Calculated properties

Calculations on the band of the torsion of SiH2 bonded to Si (mixed with the rock of SiH2 bonded to Ge and Si; Ge-Si stretch of SiH2 bonded to Ge and Si; the higher in wavenumber of 2 such; one mode per cell) at the reacting site after the step Si2H6(g) → Si2H5* + H* (at the two atoms of one dimer (bare Si and bare Ge)) on clean Si(001)-(2×1) surface (cell area 2.4 nm²) with r²SCAN+rVV10 (remark: the product may have lower forms) yield an ω_harm of 358 cm⁻¹ and a ν̃_harm with H replaced by ²H of 258 cm⁻¹.

Calculations on the band of the antisymmetric N-C stretch of CH3 bonded to N (mixed with the rock of CH3 bonded to N; the higher in wavenumber of 2 such; one mode per cell) at the reacting site after the step O-H* + HfCp(NMe2)3 → O-Hf(C5H5)(NMe2)2* + HNMe2 on α-cristobalite SiO₂(101) slab bearing 4.9 single silanols (≡Si-OH) per square nanometer of surface (cell area 1.6 nm²) with r²SCAN+rVV10 (remark: such values missed their lab check in r2SCAN+rVV10; the product may have lower forms) yield an ω_harm of 1177 cm⁻¹.